First-principles data

formula	case	functional	result
the product complex of the gas-phase reaction Hf(MeCp)2(CH3)2 + SiH(NH2)3 → HfH(MeCp)2(CH3) + Si(CH3)(NH2)3	singlet; second reactant: a molecular model of a hydride on nitride; surface modeled: silicon nitride	ωB97X-D3(BJ)	entropy change from the isolated reactants at 298 K and 1 bar -202.1 J/(mol K); Hf–N distance for the extra bond between the two reactants 2.45 Å; Mayer bond order of the extra hafnium–nitrogen bond connecting the two reactant fragments 0.34; net Hirshfeld charge on the first reactant moiety -0.07 e
product complex of the gas-phase protolysis Rh(MeCp)(chd) + CH3SH → Rh(CH3S)(chd) + MeCpH	singlet; MeCpH: 1-methylcyclopentadiene, chd: 1,3-cyclohexadiene	ωB97X-D3(BJ)	entropy change from the isolated reactants at 298 K and 1 bar -195.0 J/(mol K); net Hirshfeld charge on the first reactant moiety 0.23 e